Formula; Symmetry; Case; Theory; Remark; Surface energy σ [J m⁻²]
tetragonal AgCuSb (silver copper antimonide); I4/mmm; (001) surface plane, 12.6 Å thick; LDA; doubtful: it includes the strain energy of another functional's geometry; 0.7